DFT results

Compound & Space group & Method & Calculated E$_{g}$ [eV] \\
\hline
SnAt$_{2}$ & P6$_{3}$mc, no. 186 & HSE06 & 1.56 \\
ordered Hf$_{0.25}$Ti$_{0.75}$O$_{2}$ & Immm, no. 71 & DD-RSH-CAM & 4.48 \\